{"formula": "beta-Ga2O3", "sg": "C2/m", "case": "point defect C_i, M_tot = 1 μ_B at q = +3, M_tot = 0 μ_B at q = +2, metastable state at q = +3", "xc": "DD-r²SCAN", "remark": "one charge is never the lowest (negative U); the host also self-traps holes; such values missed their lab check", "vertical photoionization energy (hole release from charge +3) [eV]": 4.18}